DFT results

formula  system  functional  remark  ⁶⁷Zn quadrupole coupling C_Q (eQV_zz/h) [MHz]
amorphous InGaZnO4 of low density (5.53 g/cm³)  Zn atom (bonded to 4 O; 3.50 Å from the defect) at interstitial H (charge -1; as a hydroxyl; nearest metals Ga at 2.4 Å, Zn at 2.5 Å, Ga at 2.7 Å, In at 2.9 Å and Zn at 3.0 Å)  HSE06 on r2SCAN geometries  such values missed their lab check; a learned potential made the glass; metals trap two of the electrons, and in HSE06 such forms are almost never as stable as charge +1; includes a lasting rearrangement of the glass  40.0